First-principles data

1. Sn3S (R-3c, rhombohedral): HSE12s+SOC cell volume per atom 25.9 Å3/atom
2. NbVN2 (Pmm2, orthorhombic): r2SCAN meta-GGA cell volume per atom 9.7 Å3/atom